First-principles data

According to PBE, HfZrTi2O8 in Pm (+1.5% uniaxial strain along [010]) has a calculated band gap of 2.6 eV. At the PBEsol level, a sheet of Hf3S5Te (+3% biaxial strain in its plane) shows an ionization potential of 6.1 eV. At the RPBE level, SiGe in R-3m, No. 166 (remark: doubtful: it includes the strain energy of another functional's geometry) shows a formation energy of 0.0 eV/atom. At the PBEsol level, MgCd2ZnO4 in Pm shows a calculated smallest direct gap of 0.488 eV. According to r²SCAN, hexagonal hafnium diboride has a density of states within about 0.2 eV of the Fermi level of 0.089 states/eV per atom. At the r²SCAN level, Sn2SiGeO8 in Immm, No. 71 shows a volume of 10 Å³/atom. At the PBE level, PtNi3Si4 in Pm, No. 6 shows a formation energy of -0.5 eV/atom. According to HSE06@PBE, a two-dimensional crystal of Sb2STe2 (biaxial strain ε∥ = +1.5%) (remark: doubtful: the k-points may have missed a band edge, or a crossing of bands) has a calculated band gap of 1.2 eV.